{"formula": "interstitial H near the interface of nitrided SiO2 on 4H-SiC(11-20)", "case": "distance to interface 2 = 4.9 Å, in a-SiO2, CN(O) = 1 at q = +1, CN(Si) = 1 at q = -1", "xc": "r²SCAN", "remark": "one site in one model; its depth differs with its charge; the same calculation in HSE06 missed its lab check", "(+1/-1) charge transition level above the VBM of 4H-SiC [eV]": 1.67}